compound, case, functional, remark, result
Co (0001) coating on tetragonal zirconia-structured HfO2 (101), -, r²SCAN+rVV10, this method failed a lab check: a work of adhesion's change between two substrates, work of interfacial separation per unit area 1.30 J/m²; Wad (capped at 2γ_metal) 1.30 J/m²; Young–Dupré contact angle 119 °
AgAuF4 (112) (I4/mcm) grown on PbTi3O7 (001) (P2_1/m), -, r²SCAN+rVV10 with HSE06 band edges, -, ΔEv (film relative to the substrate) -0.87 eV; ΔEc (film relative to the substrate) -1.86 eV
SiO2 deposited on AlGaAs2, -, dielectric-dependent PBE0, a learned potential made the glass; this method failed its lab check, calculated electronic band gap of the insulating layer 9.830 eV
Si0.5Y0.5O1.5N0.17 deposited on GaN, -, r²SCAN, a learned potential made the glass, dielectric film density 3.872 g/cm³; relative permittivity of the insulating film at optical frequencies 3.177
AlAs0.625P0.375/In0.3125Ga0.6875P on GaAs(110), -, HSE06 with spin–orbit coupling, -, ΔEc (second layer relative to the first layer) 0.198 eV; ΔEv (first layer relative to the second layer) -0.260 eV; calculated energy gap of the first layer 1.986 eV; calculated energy gap of the second layer 1.924 eV
AlCa on amorphous ZrO2, -, r²SCAN, a learned potential made the glass, work function of the metal surface exposed by separating the interface 2.834 eV; work of separation with slabs frozen at the interface geometry 2.511 J/m²
HfH2 (101) (I4/mmm)/BaSe3 (100) (P-42_1m), -, r²SCAN+rVV10, -, shortest interatomic distance across the interface 2.40 Å; interface dipole potential -1.89 eV
LiPd (10-10) (P-6m2)/La2O3 (01-11) (P-3m1), -, r²SCAN+rVV10 with HSE06 band edges, this method failed a lab check: a barrier's change between two metals on one substrate, Schottky barrier height for electrons 2.52 eV; Schottky barrier height for holes 2.76 eV
Cu (001) coating on TiN (110), -, r²SCAN+rVV10, -, work of interfacial separation per unit area 2.93 J/m²; Wad (capped at 2γ_metal) 2.93 J/m²; Young–Dupré contact angle 63 °; interfacial separation 2.07 Å
Co2FeAl (110) (Fm-3m)/BP (110) (F-43m), -, r²SCAN+rVV10, -, shortest interatomic distance across the interface 2.06 Å; interface dipole potential -0.52 eV
TiTc (110) (Pm-3m)/InBr (010) (Cmcm), -, r²SCAN+rVV10 with HSE06 band edges, this method failed a lab check: a barrier's change between two metals on one substrate, Schottky barrier height for electrons 0.02 eV; Schottky barrier height for holes 1.29 eV
Cu2CdGeTe4 (001) (I-42m)/MgSe2 (100) (Pa-3), -, r²SCAN+rVV10, -, interface separation energy 0.65 J/m²; shortest interatomic distance across the interface 2.37 Å; interface dipole potential -0.24 eV
Ga2O3 deposited on SiGe, -, r²SCAN, a learned potential made the glass; this method failed its lab check, dielectric film density 4.987 g/cm³; relative permittivity of the insulating film at optical frequencies 3.396
NbAu2 (10-10) (P6/mmm)/HfZrO4 (110) (P-1) [baddeleyite (110)], -, r²SCAN+rVV10 with HSE06 band edges, this method failed a lab check: a barrier's change between two metals on one substrate, Schottky barrier height for electrons 1.27 eV; Schottky barrier height for holes 4.10 eV
largely disordered Ti3Tl on amorphous ZrO2 with 7 O/nm² between them, -, r²SCAN with HSE06 band edges, a learned potential made the glass; doubtful, Schottky barrier height for holes 4.146 eV
PtTeS/MoSeS van der Waals heterostructure, -, HSE06 with r²SCAN's spin-orbit shift, -, calculated energy gap of the bottom layer 1.938 eV; calculated energy gap of the top layer 1.230 eV
Ti3Sb contact on α-Ga2O3 (11-20), -, r²SCAN with HSE06 band edges, this method failed its lab check, Schottky barrier height for electrons 0.08 eV; Schottky barrier height for holes 4.54 eV
"PdSi contact on Si (100), with P segregation", -, r²SCAN with HSE06 band edges, this method failed its lab check, Schottky barrier height for electrons 0.34 eV; Schottky barrier height for holes 0.78 eV
R-3m TlSbTe2(01-12) on R-3m RbHoS2(10-14), -, r²SCAN+rVV10 with HSE06 band edges, 4f levels left out, ΔEv (film relative to the substrate) 1.06 eV
SrTiO3–NaTa0.25Sb0.75O3 heterointerface (substrate: NaTa0.25Sb0.75O3(001)), -, a dielectric-dependent hybrid with spin–orbit coupling, this method failed a lab check: barrier for electrons, ΔEc (second layer relative to the first layer) 0.034 eV
NbCrN on CdZnTe2(001), -, r²SCAN, -, interfacial energy γ 0.30 J/m²
Pnma IrSi(101) on F-43m GaSb(110), -, r²SCAN+rVV10, -, shortest interatomic distance across the interface 2.45 Å; interface dipole potential 0.79 eV
Ga (001) (Cmce)/Ga2Te5 (101) (I4/m), -, r²SCAN+rVV10 with HSE06 band edges, this method failed a lab check: a barrier's change between two metals on one substrate, Schottky barrier height for electrons 0.60 eV; Schottky barrier height for holes 0.90 eV
CaPdF6 (01-12) (R-3) grown on Cu3TaS4 (110) (P-43m), -, r²SCAN+rVV10 with HSE06 band edges, -, ΔEv (film relative to the substrate) -2.99 eV; ΔEc (film relative to the substrate) -1.40 eV
Ag2F (01-11) (P-3m1)/NiSi2 (111) (Fm-3m), -, r²SCAN+rVV10, -, interface separation energy 1.76 J/m²; shortest interatomic distance across the interface 1.66 Å; contact potential difference 0.08 eV
"type-B CoSi2 contact on Si(111), CoSi2(111)∥Si(111), with Sb dopant atoms on interfacial Si sites", incorporated dose: 1.95x10^14 at/cm2, HSE, a lone dopant may differ; an idealized interface; the same calculation in r2SCAN failed its lab check, change in the conduction-band Schottky barrier with dopant segregation (doped − undoped) -0.39 eV
F-43m ZnTe(110) on I-42d CdSnAs2(110), -, r²SCAN+rVV10 with dielectric-dependent hybrid r²SCAN band edges, not checked against measurements, ΔEv (film relative to the substrate) -0.31 eV; ΔEc (film relative to the substrate) 1.80 eV
Ru (0001) coating on Sn-terminated SrSnO3 (010), -, r²SCAN+rVV10, -, interfacial separation 1.89 Å
bismuth replacing silicon at the interface of C54 TiSi2(111) on Si(001), incorporated dose: 0.56x10^14 at/cm2, r²SCAN, an idealized interface; this method failed its lab check, segregation energy from bulk Si -0.99 eV; ΔE_seg from C54-TiSi2 -1.76 eV; change in the conduction-band Schottky barrier with dopant segregation (doped − undoped) -0.01 eV
Y0.6B0.4O1.5 deposited on 4H-SiC, -, r²SCAN, a learned potential made the glass, dielectric film density 4.194 g/cm³; relative permittivity of the insulating film at optical frequencies 3.254
Co impurity at the Pt site of the PtSi(001)/Si(001) heterointerface, incorporated dose: 0.84x10^14 at/cm2, r²SCAN, the Fermi level reaches a band edge; an idealized interface; this method failed its lab check, electron SBH 0.74 eV; Schottky barrier height for holes 0.04 eV
ZnS0.625Se0.125Te0.25/ZnSe on GaAs(001), -, HSE06 with spin–orbit coupling, -, ΔEc (second layer relative to the first layer) -0.114 eV; ΔEv (first layer relative to the second layer) 0.240 eV; calculated energy gap of the first layer 2.192 eV; calculated energy gap of the second layer 2.318 eV